Simulation summary

At the r2SCAN molecular dynamics level, one impact of a neutral 25 eV F atom on monoclinic-phase HfO₂(1̄11) without adsorbates (incident along the normal, aimed at a point 0.1 Å from the highest Hf atom, on a line that passes 1.69 Å from O at the top and 0.10 Å from Hf 0.9 Å below the top, slab at 0 K, depths below the host's highest atom, negative above it) (remark: the pseudopotentials make the closest collision's repulsion too high; the total energy wasn't well conserved; one trajectory, not a mean) shows a projectile's kinetic energy 0.6 fs into the simulation of 25.18 eV, a projectile's kinetic energy 4.5 fs into the simulation of 25.36 eV, a projectile's kinetic energy 8.4 fs into the simulation of 25.87 eV, a projectile's kinetic energy 12.3 fs into the simulation of 26.61 eV, a projectile's kinetic energy 16.2 fs into the simulation of 18.19 eV and a projectile's kinetic energy 19.2 fs into the simulation of 0.09 eV.